Simulation summary

| Crystal | System | Theory | Remark | Result |
|---|---|---|---|---|
| gas-phase dissociation ScCp3 → ScCp2 + Cp | - | ωB97M-V//ωB97X-D3(BJ) | not checked against measurements | BDE(0 K) 2.99 eV |
| bare molybdenum(110) | reaction C7H5O* + H2 → benzaldehyde + H* at a full inhibitor layer of benzaldehyde (bound by benzaldehyde → C7H5O* + ½ H2; 2.0 per nm²), surface cell area 1.54 nm² | optB88-vdW//r2SCAN+rVV10 | r2SCAN+rVV10 missed its lab check on layers' densities and losses | ΔE, separated reactants → adsorbed products -0.88 eV; reaction energy between isolated reactants and isolated products 2.51 eV; desorption energy of the gaseous by-product 3.39 eV |
| bare Cu(111) | reaction HfCp(NMe2)3 → Hf(C5H5)(NMe2)2* + NMe2* (HfCp(NMe2)3 = (cyclopentadienyl)tris(dimethylamido)hafnium) at a full inhibitor layer of pyridine (bound by pyridine → C5H4N* + ½ H2; 4.7 per nm²), 1.48 nm² cell, gas at 10 Pa | transition-state theory on optB88-vdW//r2SCAN+rVV10 | not checked against measurements; a surface atom is drawn up, over an unknown barrier; from a constrained structure, not a true saddle; with estimated vibrations | decadic logarithm of the rate coefficient in s⁻¹ for reaction out of the adsorbed state at 250 °C -22.1 |
| a-HfO2 (6.7 OH/nm²) | reaction nPrCOOH → C4H7O2* + H* (by O-H scission; nPrCOOH = butanoic acid), lateral cell area 1.19 nm², under 10 Pa of gas | transition-state theory on r2SCAN+rVV10 | this method missed its lab check on sticking probabilities; no saddle was found; one patch of a glass that a learned potential made; other bonds change too; the product can fall back, so it assumes a further step that takes 1 s | base-10 logarithm of the per-site net rate in s⁻¹ at 150 °C, assuming no competing reactions 4.4; base-10 logarithm of the per-site net rate in s⁻¹ at 250 °C, assuming no competing reactions 1.8; base-10 logarithm of the per-site net rate in s⁻¹ at 350 °C, assuming no competing reactions -0.8; base-10 logarithm of the per-site net rate in s⁻¹ at 450 °C, assuming no competing reactions -2.7 |